Simulation summary

With r2SCAN with a full core hole, we obtain for an O atom (neighbours Ga at 1.91 Å (which has 5 O), In at 2.11 Å (5 O), In at 2.15 Å (6 O); 2.41 Å from the defect) at an O vacancy (charge 0; the missing O was bonded to 1 In and 3 Ga; nearest metals Ga at 1.8 Å, Ga at 2.3 Å, Ga at 2.3 Å, In at 2.4 Å and Ga at 3.6 Å) in amorphous InGaZnO4 (1 eV broadening, energy scale calibrated to ZnO's measured peak) (remark: such values missed their lab check; a learned potential made the glass; it may ionize in a larger cell) an oxygen K-edge XAS onset (0.25 Mb cross-section threshold) of 531.47 eV, a centroid energy of the O K-edge absorption spectrum between 528 and 548 eV of 538.41 eV, a position of the 1st of 5 absorption peaks at the O K edge of 533.2 eV, an energy of the 2nd of 5 maxima in the oxygen K-edge X-ray absorption spectrum of 535.9 eV, an energy position of peak 3 of 5 in the O K-edge absorption spectrum of 538.5 eV and an oxygen K-edge absorption peak energy (4th of 5 peaks) of 540.8 eV.